First-principles data

We ran r²SCAN+SOC on Zn₂GeSiSb₄ in I4̄2m, tetragonal and found that its electronic density of states near the Fermi level (within about 0.2 eV) is 0.061 states/eV per atom.
We ran GGA-PBEsol on ordered Mo₁.₅W₀.₅N in Pmm2, orthorhombic (+1% uniaxial strain along [001]) and found that its electronic density of states near the Fermi level (within about 0.2 eV) is 0.380 states/eV per atom, its elastic strain energy is 1.784 meV/atom and its tension-positive uniaxial stress is 4.785 GPa.
When ordered Mg₀.₇₅Zn₀.₂₅Pt in I4/mmm, tetragonal is calculated with LDA, the electronic density of states near the Fermi level (within about 0.2 eV) is 0.225 states/eV per atom.
When Mg₄PdSn in I422, tetragonal (on the lattice of Mg4PdAl) is calculated with LDA, the electronic density of states near the Fermi level (within about 0.2 eV) is 0.409 states/eV per atom.
When Ti₂Au₂C in R3̄m, rhombohedral is calculated with BLYP, the electronic density of states near the Fermi level (within about 0.2 eV) is 0.471 states/eV per atom.
When SrMgZnAl in F4̄3m, cubic (at 1.5 GPa) is calculated with HSE, the electronic density of states near the Fermi level (within about 0.2 eV) is 0.299 states/eV per atom and the average Fermi velocity is 9.501 10⁵ m/s.
We ran optB86b-vdW on Ga2Sb in P63/mmc (-1.2% uniaxial strain along [0001]) (remark: doubtful) and found that its electronic density of states near the Fermi level (within about 0.2 eV) is 0.430 states/eV per atom.
When ordered MoS₁.₅Te₀.₅ in P3m1, trigonal is calculated with revTPSS, the electronic density of states near the Fermi level (within about 0.2 eV) is 0.348 states/eV per atom.
We ran r²SCAN-L on orthorhombic PtSi and found that its electronic density of states near the Fermi level (within about 0.2 eV) is 0.249 states/eV per atom.
When Mg₃Pd₂In in P4/mmm, tetragonal is calculated with GGA-PBEsol, the electronic density of states near the Fermi level (within about 0.2 eV) is 0.326 states/eV per atom, the Hill-averaged shear modulus GH is 14.06 GPa, the E_Hill is 39.36 GPa, the elastic stiffness constant C11 is 86.86 GPa, the elastic stiffness constant C12 is 60.47 GPa and the elastic stiffness constant C13 is 68.98 GPa.
We ran optB88-vdW on CsCl-type PdAl and found that its electronic density of states near the Fermi level (within about 0.2 eV) is 0.321 states/eV per atom and its average Fermi velocity is 9.934 10⁵ m/s.
We ran r²SCAN on PtAu₄ in I4/m, tetragonal (+0.75% biaxial strain in the (100) plane) and found that its electronic density of states near the Fermi level (within about 0.2 eV) is 0.311 states/eV per atom, its elastic strain energy is 0.549 meV/atom and its average in-plane stress (σxx + σyy)/2 (tensile > 0) is 0.679 GPa.